Computed values

Q: What does optB88-vdW give for Hf$_{3}$ZrCN$_{3}$ [#25]?
A: The V/N is 12.0 A^3/atom.

Q: What does DFT-r2SCAN give for BeHg$_{4}$Te$_{5}$ [#82]?
A: The calculated minimum direct band gap is 0.245 eV.

Task: estimate the DFT-HSE06 result for MnRe$_{2}$FeB$_{4}$ [#6] (remark: doubtful).
Answer: enthalpy of formation -0.22 eV atom⁻¹

Q: What does PET-MAD-S 1.6 (machine-learned potential) give for BaW2Se6 [C2/m]?
A: The Hill shear modulus is 21.44 GPa, the Young's modulus (Voigt–Reuss–Hill average) is 55.65 GPa, the Poisson's ratio ν$_{H}$ in the Hill approximation is 0.298, the isotropic aggregate V$_{P}$ is 3.449 km s⁻¹, the shear sound speed (polycrystalline) is 1.850 km s⁻¹ and the θ$_{D}$ from elastic constants is 200.6 K.

Q: What does DFT-r2SCAN give for In3AlSb4 [P-43m]?
A: The enthalpy of formation is -0.24 eV atom⁻¹.

Task: estimate the DFT-PBEsol result for Mg$_{4}$ZnTe$_{5}$ [#160].
Answer: V/N 32.2 A^3/atom

Task: estimate the PET-OMat-S (machine-learned potential) result for Tl$_{2}$MoCl$_{6}$ [#225].
Answer: V/N 28.5 A^3/atom

Task: estimate the AFQMC result for SrHN [#107].
Answer: cohesive energy per atom 3.720 eV atom⁻¹

Q: What does DFT-r2SCAN give for Mg3CdS4 [P-43m]?
A: The crystallographic density D$_{x}$ is 2.791 g/cm^3, the mean distance to the closest neighbouring atom is 2.464 Å, the unit-cell edge length a is 5.714 Å and the mean bond length at the S site for 4-fold coordination is 2.475 Å.

Task: estimate the DFT-r2SCAN result for In$_{5}$GaP$_{4}$As$_{2}$ [#156].
Answer: average electron effective mass 0.06 m_e

Task: estimate the r2SCAN+D3(BJ) result for Nb$_{3}$Te$_{2}$ [#139] (-1% biaxial strain in the (001) plane) (remark: without LO-TO splitting).
Answer: highest Γ-point phonon frequency 269 cm-1

Task: estimate the PET-OMat-S (machine-learned potential) result for Al$_{2}$CoRh$_{3}$Ni$_{2}$ [#69].
Answer: bulk modulus B$_{0}$ 190 GPa